First-principles data

We ran r2SCAN with HSE06 band edges on a V3Pd contact on ZnTe (001) (remark: this method failed its lab check) and found that its n-type Schottky barrier height is 1.44 eV and its p-type Schottky barrier height is 0.52 eV. We ran r2SCAN with HSE06 band edges on Pt3Si on AlN(10-10) (remark: this method failed its lab check) and found that its n-type Schottky barrier height is 2.60 eV and its p-type Schottky barrier height is 3.01 eV. We ran r2SCAN with hybrid band edges on amorphous Si0.6Tb0.4O1.8 on monolayer WS2 (remark: a learned potential made the glass; this method failed its lab check; 4f levels left out) and found that its conduction band offset of Si0.6Tb0.4O1.8 with respect to WS2 is 2.504 eV and its valence band offset of WS2 with respect to Si0.6Tb0.4O1.8 is 2.789 eV. We ran r2SCAN+rVV10 with HSE06 band edges on a film of Au (111) on InSe (0001) (P63/mmc) (remark: this method failed a lab check: a barrier's change between two metals on one substrate) and found that its n-type Schottky barrier height is -0.04 eV and its p-type Schottky barrier height is 1.16 eV.